First-principles data

## LiSr4B3P6 (space group Im-3m), (100) facet
DFT-r2SCAN results
E_surf: 0.68 J/m2

## Sc3CoRu3In (space group R-3m), (10-11) facet
DFT-r2SCAN results
E_surf: 1.87 J/m2

## Cs3Bi2NbV2O12 (space group C2/c), (130) facet
DFT-r2SCAN results
E_surf: 0.37 J/m2

## MgNiMnF6 (space group Pna2_1), (113) facet
r²SCAN+U results
E_surf: 0.74 J/m2

## ReRuB2 (space group P-6m2), (20-21) facet
DFT-r2SCAN results
E_surf: 3.20 J/m2

## La3Cu3Bi2Sb2 (space group I213), (310) surface
DFT-r2SCAN results
remark: may be polar
E_surf: 0.98 J/m2

## TaSbO5 (space group Cc), (110) facet
DFT-r2SCAN results
E_surf: 1.33 J/m2

## Rh3InBi2 (space group P-6c2), (10-10) facet
r²SCAN+rVV10 results
E_surf: 1.34 J/m2